DFT results

formula, symmetry, case, theory, work function [eV]
Ti2ZnB2 (110) surface, "Cmmm, #65", "outermost layer B, subsurface Ti", r²SCAN, 4.46
Ta2Co2AlSb, I-42d, "(101) surface, ending in Co over TaSb, Co and TaAl", r²SCAN, 4.07
Cu2CdSnSe3S, Cm, "(110) surface, ending in half a plane of Se over Cu", r²SCAN, 5.49
V6PtGa (100) surface, "Pm-3, #200", "outermost layer V, subsurface V2Pt", r²SCAN, 3.86
Ti4CN3 (01-15) surface, "R-3m, #166", "outermost layer half a layer of Ti, subsurface N, Ti, N, Ti and C", r²SCAN, 2.74
MnN, F-43m, "(110) surface, ending in MnN over MnN", r²SCAN, 4.51
TiNb5Ir2 (110) surface, "P-4m2, #115", "outermost layer 2 Nb, subsurface 2 Ir", r²SCAN, 3.77
NiGaCr4Se8 (100) surface, "F-43m, #216", "outermost layer half a layer of Ni, subsurface Cr2Se4", r²SCAN, 5.06